DFT results

| compound | space group | system | theory | remark | ordinary weak-field Hall coefficient at 295 K (negative if electron-like) (field along a) [×10⁻¹⁰ m³/C] | ordinary weak-field Hall coefficient at 295 K (negative if electron-like) (field along b) [×10⁻¹⁰ m³/C] | ordinary weak-field Hall coefficient at 295 K (negative if electron-like) (field along c) [×10⁻¹⁰ m³/C] | ordinary weak-field Hall coefficient at 295 K (negative if electron-like) (averaged over directions) [×10⁻¹⁰ m³/C] |
|---|---|---|---|---|---|---|---|---|
| Sr₂Pd | Pnma | after r2SCAN structural relaxation, unit cell with b < a < c | r²SCAN + Boltzmann transport with a constant mean free path | this method missed its lab check; the bands' parts of the mean Hall coefficient nearly cancel, so unequal scattering could change even its sign | -2.91 | -5.63 | -22.4 | -10.3 |